DFT results

1. monoclinic Ir2La5Zn5 (space group C2/m): DFT (r2SCAN) states at Fermi level with spin-orbit coupling 0.87 per eV per atom, cohesive energy with spin-orbit coupling 3.76 eV/atom
2. orthorhombic Ir3Mg2V (space group Cmmm): DFT (r2SCAN) states at Fermi level with spin-orbit coupling 0.25 per eV per atom, cohesive energy with spin-orbit coupling 5.05 eV/atom
3. Ca2RuPtSn4 (space group Amm2): DFT (r2SCAN) states at Fermi level with spin-orbit coupling 0.37 per eV per atom
4. orthorhombic Al3AmEuO7 (space group Cmm2): DFT (r2SCAN) states at Fermi level with spin-orbit coupling 0.90 per eV per atom